Calculated properties

We ran r²SCAN on an O atom (bonded to 2 In, 1 Ga and 1 Zn; 3.64 Å from the defect) at interstitial H (charge -1; as H on metal; nearest metals Zn at 1.7 Å, In at 2.1 Å, Zn at 2.9 Å, Ga at 3.0 Å and In at 3.2 Å) in InGaZnO4 with an amorphous structure (remark: such values missed their lab check; a learned potential made the glass; usually not the lowest form at this charge; includes a lasting rearrangement of the glass; the sign means little, as η is near 1) and found that its C_Q (e²qQ/h) of ¹⁷O is -2.23 MHz and its asymmetry parameter η of the electric field gradient tensor is 0.99. When the loss of H⁺ from [Ru(NH2OH)(H2O)5]²⁺ to form [Ru(NH2OH)(OH)(H2O)4]⁺ in aqueous solution (ligand, in any protonation state: hydroxylamine) is calculated with PBE0-D3(BJ)/SMD//B3LYP-D4 with no outer waters and a literature proton hydration energy (remark: the same calculation in ωB97M-V/SMD missed its lab check; the method's mean absolute error on like measurements is 4.1 log units), the ionisation constant pKa at 25 °C is 8.2. We ran optB88-vdW//PBE0-D3(BJ) on the gas-phase reaction Ir(MeCp)(chd) → Ir(cyclo[CH2CHCHCHCHCH])(MeCp) + H (chd: 1,3-cyclohexadiene) (remark: not checked against measurements) and found that its heat of reaction, ΔH, at 298 K is 358.5 kJ/mol. When an In atom (with a share of the trapped electrons; neighbours O at 2.16, 2.17, 2.26 and 2.28 Å; nearest metal In at 2.93 Å; 3.53 Å from the defect) at interstitial H (charge -1; as a hydroxyl; nearest metals In at 2.6 Å, In at 2.7 Å, In at 3.0 Å, In at 3.2 Å and In at 3.2 Å) in amorphous In2O3 is calculated with HSE06 on r2SCAN geometries (remark: such values missed their lab check, which had only other elements; a learned potential made the glass; it may ionize in a larger cell; metals trap two of the electrons, and in HSE06 such forms are almost never as stable as charge +1; includes a lasting rearrangement of the glass), the indium-115 quadrupolar coupling C_Q is 218 MHz and the asymmetry parameter η of the electric field gradient tensor is 0.56. We ran LAK on r2SCAN geometries on a Zn atom (with a share of the trapped electrons; neighbours O at 1.96, 1.96 and 2.05 Å; nearest metal In at 2.74 Å; 2.91 Å from the defect) at interstitial H (charge -1; as a hydroxyl; nearest metals Zn at 2.3 Å, Ga at 2.5 Å, Zn at 2.6 Å, In at 2.8 Å and Zn at 2.9 Å) in amorphous multicomponent oxide with In, Ga and Zn cations in a mole ratio of 4:2:3 (remark: such values missed their lab check; a learned potential made the glass; it may ionize in a larger cell; metals trap two of the electrons, and in HSE06 such forms are almost never as stable as charge +1; includes a lasting rearrangement of the glass) and found that its ⁶⁷Zn NMR quadrupolar coupling parameter C_Q is -14.2 MHz and its asymmetry parameter η of the electric field gradient tensor is 0.28. When MoSi2 in I4/mmm (C11b structure, in tension along [111], other stresses relaxed) is calculated with r²SCAN, the energy relative to the unstrained structure at 1% tensile strain is 2.0 meV per atom, the energy relative to the unstrained structure at 2.5% tensile strain is 12.3 meV per atom, the energy relative to the unstrained structure at 5% tensile strain is 46.4 meV per atom, the energy relative to the unstrained structure at 7.5% tensile strain is 97.6 meV per atom and the energy relative to the unstrained structure at 10% tensile strain is 161.3 meV per atom. We ran transition-state theory on r2SCAN+rVV10 with PBEsol's prefactor on a single Mo adatom at a close-packed step of Rh(100) (remark: this method missed its lab check on barriers; the program warned about an electronic state; the slab's magnetism may be an artefact) and found that its ledge-diffusion hop rate per path along the step bottom at 25 °C is 8.5e-05 s⁻¹, its ledge-diffusion hop rate per path along the step bottom at 100 °C is 0.20 s⁻¹, its ledge-diffusion hop rate per path along the step bottom at 250 °C is 1400 s⁻¹ and its ledge-diffusion hop rate per path along the step bottom at 400 °C is 190000 s⁻¹. When the gas-phase dissociative electron attachment e⁻ + TaS2 → TaS + S⁻ is calculated with r2SCAN-D4//ωB97X-D3(BJ) (remark: not checked against measurements; a ground state's spin is unsure), the minimum energy thermochemically required for the reaction at 0 K is 3.59 eV. We ran HSE06 ΔSCF on an Al atom (bonded to 4 O at 1.77 to 1.96 Å and 1 F at 1.78 Å; bonded to the added F; 3.3 Å into the amorphous Al2O3 from the interface) at an O vacancy with added 2 F (charge 0; 5.6 Å into the amorphous Al2O3 from the interface) in a stack of a-Al2O3-coated a-InGaZnO4 (remark: atoms' shifts narrowly missed their lab check; one small model of the interface; the frozen core made Al's shifts 12% off in test molecules) and found that its Al 2p binding energy shift relative to the average inside the defect-free amorphous Al2O3 is 0.64 eV. When an extra H atom at an interstitial site in a stack of amorphous Al2O3 between TiN(001) electrodes (7.4 Å from the electrode's outer plane at interface 1, in the amorphous Al2O3, 8.6×10¹³ per cm²) is calculated with LAK (remark: one site in one model), the charge state at the electrode Fermi level is -1 e, the Bader electrons gained by the electrode from the defect is -0.68 and the net Bader charge of the H atom is -0.80 e. We ran r2SCAN+rVV10 on rescaled rev-vdW-DF2 geometries on Al/Ir-terminated IrAl(110) with one outermost Al atom replaced by Mo (remark: the same calculation in rev-vdW-DF2 missed its lab check on pure metals) and found that its formation energy of substitutional Mo on the Al site (referenced to the elemental solids) is 2.46 eV and its segregation energy relative to the equivalent site 4.4 Å below the surface (negative if this site is favored) is -1.32 eV. We ran harmonic transition-state theory on optB88-vdW//rev-vdW-DF2 on the reaction Ru(CH3C(CH2)C(CH2)CH2)(CO)3* → Ru(CO)3* + CH3C(CH2)C(CH2)CH2* on Ru/Si-terminated CsCl-type RuSi(110) (remark: the same calculation in rev-vdW-DF2 missed its lab check on barriers) and found that its 200 °C forward rate constant, log10(k/s⁻¹) is 6.9, its 300 °C forward rate constant, log10(k/s⁻¹) is 8.1, its 400 °C forward rate constant, log10(k/s⁻¹) is 9.0 and its log10 kb (s⁻¹ per site, unit coverages) at 300 °C is 6.4. We ran r2SCAN on HSE06 geometries on a boron dopant on a silicon site in α-quartz silica (charge +1, spin 1, about C2 symmetry, nucleus: Si with 4 O at 1.59 to 1.69 Å, 1.69 Å from the atom with the most spin, mean of 2 alike) (remark: a lower, rearranged state exists; HSE06, which gave the structure, may spread the hole too far) and found that its site spin magnetisation (Voronoi-cell integration) is -0.009 electrons. We ran r2SCAN on HSE06 geometries on a carbon dopant on a silicon site complexed with a boron dopant on a silicon site in beta-silicon nitride (charge 0, spin 1/2, about C1 symmetry, nucleus: Si with 4 N at 1.72 to 1.73 Å, 1.72 Å from the atom with the most spin, the higher in isotropic coupling's size of 2 such) (remark: the isotropic part lacks core polarization) and found that its ²⁹Si isotropic hyperfine coupling constant is 32.5 MHz and its anisotropic part b of the silicon-29 hyperfine interaction (where A∥ = a + 2b) is 0.47 MHz. When the reaction Ru(tmm)* → Ru* + tmm* on Al-terminated RuAl(100) (tmm: trimethylenemethane) is calculated with rev-vdW-DF2, the stretched Ru-C bond length in the TS geometry (bond breaking) is 3.27 Å, the transition-state imaginary-mode wavenumber with immobile slab atoms, sign dropped is 75 cm-1, the net adsorbate charge at the transition state from Bader analysis is -2.78 e and the zero-point energy correction to the forward activation energy is -0.07 eV. We ran r2SCAN-D4//ωB97X-D3(BJ) on the gas-phase ion-pair formation e⁻ + THF → C4H7O⁺ (SMILES [CH]1CCCO1) + H⁻ + e⁻ (parent molecule: tetrahydrofuran) (remark: not checked against measurements) and found that its minimum energy thermochemically required for the reaction at 0 K is 9.34 eV. We ran r2SCAN+rVV10 on the reaction [C4H7O]* + Hf(NMe2)4 → NMe2* + [C4H7O]Hf(NMe2)3* (Hf(NMe2)4 = tetrakis(dimethylamido)hafnium) at a full inhibitor layer of butanal (bound by butanal → C4H7O* + H*; 3.8 per nm²) on clean C54-TiSi2(001) (cell footprint 1.57 nm²) (remark: not checked against measurements; other bonds change too; the slab has a lower form) and found that its E(adsorbed products) − E(separated reactants) is -0.07 eV. We ran B2GP-PLYP-D3(BJ)//ωB97X-D3(BJ) on gaseous InCl2(NEtMe) (name: dichloro(ethylmethylamido)indium) (remark: not checked against measurements; the ion is at best metastable) and found that its adiabatic ionization energy is 7.97 eV. We ran binary-encounter-Bethe (BEB) theory on Hartree-Fock orbitals with an ωB97M-V threshold on gaseous TiCp(OH)3 (name: (cyclopentadienyl)trihydroxotitanium) (remark: not checked against measurements; Hartree-Fock's electronic state may differ from DFT's) and found that its maximum total electron-impact ionization cross section is 18.4 Å² and its electron energy at the peak of the ionisation cross section is 84 eV. We ran ωB97X-D3(BJ) on the gas-phase abstraction Ru(CH2CHCHCH2)(PhEt) + H → Ru(cyclo[C(CHCH3)CHCHCHCHCH])(CH2CHCHCH2) + H2 (PhEt: ethylbenzene) and found that its length of the first reactant's carbon–hydrogen bond undergoing reaction is 1.10 Å, its Mayer bond order (MBO) of the reactive C–H bond in the first reactant is 0.94, its Hirshfeld charge of Ru in the first reactant is 0.32 e and its q(C) at the reaction center of reactant 1 (Hirshfeld) is -0.07 e. We ran optB88-vdW//rev-vdW-DF2 on the reaction SiClOC(CH3)(CHC(CH3)(O))* → SiOC(CH3)(CHC(CH3)(O))* + Cl* on Si-terminated NiSi2(111) (remark: not checked against measurements) and found that its ΔE_rxn (species adsorbed separately) is -0.07 eV. When the carbon self-interstitial complexed with a titanium dopant on a silicon site in 4H-silicon carbide (4H, q = -2, Cs symmetry) is calculated with r²SCAN, the bond length r(C–C) in the defect center is 1.456 Å and the net integrated spin magnetization is 0 μB. We ran optB88-vdW//rev-vdW-DF2 on atomic O adsorbed on Ru(0001) precovered with 2.0 tmm per nm² (1.02 nm² cell, tmm: trimethylenemethane) (remark: the same calculation in rev-vdW-DF2 missed its lab check on clean surfaces) and found that its formation energy (reference species: H2O(g), H2(g)) is -0.61 eV and its change in E_ads with respect to the pristine surface (positive = less strongly bound) is 0.07 eV. When an O atom (neighbours In at 2.11 Å (which has 5 O), In at 2.14 Å (6 O), In at 2.18 Å (6 O), In at 2.31 Å (4 O); 2.59 Å from the defect) at an O vacancy (charge 0; the missing O was bonded to 4 In; nearest metals In at 1.9 Å, In at 2.0 Å, In at 2.6 Å, In at 2.6 Å and In at 3.6 Å) in amorphous multicomponent oxide with In, Ga and Zn cations in a mole ratio of 3:1:1 (broadening width 1 eV, energies corrected to reproduce the experimental peak in ZnO) is calculated with r2SCAN with a full core hole (remark: such values missed their lab check; a learned potential made the glass), the E_onset (O K-edge, σ = 0.25 Mb) is 531.46 eV, the O K-edge XAS centroid (528–548 eV) is 538.35 eV, the X-ray absorption peak energy Ep (O K edge, 1st of 4 peaks) is 534.0 eV, the O K-edge absorption peak energy (2nd of 4 peaks) is 536.8 eV, the O K-edge photoabsorption peak location (no. 3 of 4) is 539.1 eV and the 4th peak energy in O K-XANES (of 4 peaks) is 544.8 eV.